Simulation summary

Task: estimate the the Wannier-Mott model (on r²SCAN's masses and permittivity) result for Cd2Sb2O7 (space group Fd-3m) (remark: by the Wannier-Mott model).
Answer: calculated E_b of the optical-gap exciton 0.17 eV

Task: estimate the the Wannier-Mott model (on r²SCAN's masses and permittivity) result for CaLaThB3N6 (space group P-1) (remark: by the Wannier-Mott model).
Answer: calculated E_b of the optical-gap exciton 0.23 eV

Q: What does the Wannier-Mott model (on r²SCAN's masses and permittivity) give for rutile GeO2 (space group P4_2/mnm) (remark: by the Wannier-Mott model)?
A: The calculated E_b of the optical-gap exciton is 0.19 eV.

Q: What does the Wannier-Mott model (on r²SCAN's masses and permittivity) give for MgCdSe2 (space group I-42d) (remark: by the Wannier-Mott model)?
A: The calculated E_b of the optical-gap exciton is 0.06 eV.